First-principles data

r2SCAN's bands fitted to HSE06's (with spin-orbit coupling) gives orthorhombic KGaAs<sub>4</sub> in Pnma, #62 (temperature: 900, bands: hse06, carriers: holes, doping: 19) an E<sub>g</sub> used (HSE06+SOC) of 0.85 eV.

r2SCAN's bands fitted to HSE06's (with spin-orbit coupling) gives orthorhombic In<sub>4</sub>TeSe<sub>2</sub> in Pnnm, #58 (temperature: 600, bands: hse06, carriers: electrons, doping: 19) an E<sub>g</sub> used (HSE06+SOC) of 0.52 eV.

r2SCAN's bands fitted to HSE06's (with spin-orbit coupling) predicts that cubic La<sub>3</sub>Au<sub>3</sub>Sb<sub>4</sub> in I-43d, #220 (temperature: 600, bands: hse06, carriers: holes, doping: 19) has an E<sub>g</sub> used (HSE06+SOC) of 0.77 eV.

r2SCAN's bands fitted to HSE06's (with spin-orbit coupling) predicts that Sr2ZnAs2 in Ibam (temperature: 600, bands: hse06, carriers: holes, doping: 19) has an E<sub>g</sub> used (HSE06+SOC) of 1.04 eV.